We ran r²SCAN+rVV10 on the Mn$_5$Ga$_6$ (001) surface (space group Immm) (11.8 Å film) and found that its electronic DOS in a window of about ±0.2 eV centered on the Fermi energy is 0.506 states/eV per atom, its spin polarisation of the electronic states near the Fermi level is -31.65 % and its maximum local spin moment is 3.993 μB. We ran HSEsol on the MgLa$_2$ (110) surface (space group P4/mmm) (7.9 Å film) and found that its electronic DOS in a window of about ±0.2 eV centered on the Fermi energy is 1.051 states/eV per atom. We ran r²SCAN on the Zr$_2$MoB$_6$ (10$\bar{1}$0) surface (space group P6/mmm) (4.6 Å film) and found that its electronic DOS in a window of about ±0.2 eV centered on the Fermi energy is 0.438 states/eV per atom. When a (001)-oriented film of Ni$_5$GeAs$_2$ (about 11 Å thick (on the ordered crystal's own axes)) is calculated with OFR2, the electronic DOS in a window of about ±0.2 eV centered on the Fermi energy is 0.608 states/eV per atom. We ran LDA on the SnSi$_8$C (11$\bar{2}$0) surface (space group R3m) (5.6 Å film) and found that its electronic DOS in a window of about ±0.2 eV centered on the Fermi energy is 0.121 states/eV per atom. When the LaPtGe$_3$ (100) surface (space group P2/m) (8.5 Å film) is calculated with HSE06, the electronic DOS in a window of about ±0.2 eV centered on the Fermi energy is 0.358 states/eV per atom. We ran r²SCAN+SOC on the Ru$_4$Ir (10$\bar{1}$1) surface (space group R$\bar{3}$m) (9.2 Å film) and found that its electronic DOS in a window of about ±0.2 eV centered on the Fermi energy is 1.233 states/eV per atom. We ran r²SCAN on the CrIr$_2$Rh (100) surface (space group I4/mmm) (3.8 Å film) (remark: doubtful) and found that its electronic DOS in a window of about ±0.2 eV centered on the Fermi energy is 1.236 states/eV per atom, its spin polarisation of the electronic states near the Fermi level is 32.31 % and its maximum local spin moment is 2.260 μB.